DFT results

Compound & Symmetry & Case & Method & Remark & Result & lab value \\
\hline
Ti$_{2}$ZrBa$_{3}$O$_{9}$ & P4/mmm & biaxially strained by +1% in the (001) plane & rigid-ion Morse (force field) & - & volume 13.7 Å³/atom & - \\
PtCuAl3 & P3m1 & - & EAM (force field) & doubtful: it relaxed to a cell whose proportions differ from the given one's by over 8% & bulk modulus 87 GPa & - \\
BiSbSeTe$_{2}$ & - & free-standing 2D crystal, -3% equibiaxial in-plane strain & GGA-PBEsol & - & hole mass (harmonic mean over directions) 0.244 m_e; energy relative to the unstrained cell 15.64 meV/atom; mean in-plane stress, positive in tension -2.748 N/m & - \\
Al$_{3}$Sc$_{4}$N$_{7}$ & R-3m & biaxially strained by +2% in the (0001) plane & GGA-PBEsol & - & electron effective mass 0.34 m_e & - \\
Nb$_{2}$TaAsO$_{10}$ & Pm & - & GLLB-SC & - & computed band gap 3.16 eV & - \\
BiSb (bismuth antimonide) & Fm-3m & - & PBE+D4 & doubtful & density of states within about 0.2 eV of the Fermi level 0.229 states/eV per atom & - \\
4H-zinc(II) selenide & P6$_{3}$mc & biaxially strained by +2.4% in the (0001) plane & GGA-PBEsol & - & strain normal to the (0001) plane -1.457 % & - \\
NaI (sodium iodide) & Fm-3m & at 2 GPa & GW (G₀W₀@PBE) & - & computed smallest direct gap 5.840 eV & NaI (Fm-3m) at ambient pressure: band gap 5.8 eV \\